Computed values

Ga4SbP3 (P-43m) was studied in MACE-MPA-0 (machine-learned potential), where its energy of mixing from GaP and GaSb in the F-43m structure equals 53.11 meV/atom.